NH₂/NH-terminated amorphous Si₃N₄ (4.3 NH₂/nm², 4.3 NH/nm²), reaction [C5H7O2]* + Mo(cht)(CO)3 → [C5H7O2]Mo(cht)(CO)2* + CO (Mo(cht)(CO)3 = tricarbonyl(cycloheptatriene)molybdenum) at a full inhibitor layer of acetylacetone (enol) (bound by Hacac + NH2* → C5H7O2* + NH3; 3.4 per nm²), surface cell area 1.16 nm² | HSE06-D3(BJ)//r²SCAN+rVV10 (remark: not checked against measurements; an unconfirmed saddle; its edge-sharing tetrahedra may be unusually reactive; one patch of a glass that a learned potential made; the slab has a lower form) | transition-state energy relative to the separated reactants: 0.83 eV | activation barrier from the adsorbed state: 1.48 eV
GaN, (V_{Ga} + As_{N}) complex, spin magnetic moments of 0 and 1 μB in charge states -1 and -2, respectively | r2SCAN (remark: the same atoms are lower as another defect; one charge is never the lowest (negative U); such values missed their lab check) | reorganization energy in charge state -1, from the optimized geometry of charge state -2: 0.47 eV | electron–phonon coupling strength (Huang–Rhys factor) in charge state -1, from the geometry of charge state -2: 14 | effective phonon energy ħΩ in charge state -1, along the -1/-2 configuration coordinate: 27 meV | reorganization energy in charge state -2, from the optimized geometry of charge state -1: 0.54 eV | electron–phonon coupling strength (Huang–Rhys factor) in charge state -2, from the geometry of charge state -1: 16 | effective phonon energy ħΩ in charge state -2, along the -1/-2 configuration coordinate: 28 meV
Si dangling bond (backed by three O) with added Cl near the interface of SiO2 on Si(001), 3.1 Å deep in a-SiO₂, measured from interface 1 | r2SCAN (remark: one site in one model; shallow levels aren't counted; a lower structure may be missing) | q for all E_F within the Si band gap: 0.00 e
AlN in P63mc, recoiling N atom, wurtzite structure, bonded to 4 Al, 192-atom cell at 0 K, kicked about 3° off [11-20], 38° from pointing at a bonded neighbour, on a line that passes 0.2 Å from the N atom 3.1 Å ahead, one trajectory after a recoil of 20.6 eV | PBEsol on r²SCAN geometries (remark: not checked against measurements) | trajectory's peak potential energy above that of the defect-free crystal: 15.58 eV